DFT results

crystal, space group, system, theory, result
Hf3Zr2SSe9, No. 156, "neutral Zr-on-Hf antisite (Zr_Hf) (site 1 of 3), calculated in a cell of 45 atoms", DD-r2SCANH, calculated widest gap near the Fermi level 1.122 eV; calculated gap between filled and empty levels 1.122 eV
SrN, No. 12, "N-site O (O_N) (6-fold site), 1 out of 16", HSE06, density of states within about 0.4 eV of the Fermi level 0.347 states/eV per atom
Ca3Y3AgS8, No. 166, "neutral Ag-on-Y antisite (Ag_Y), 30-atom supercell, referenced to the pure elements", PBEsol, formation energy 5.0 eV
Zr3Ti2Ir3, No. 193, -, HSE06, density of states within about 0.4 eV of the Fermi level 0.753 states/eV per atom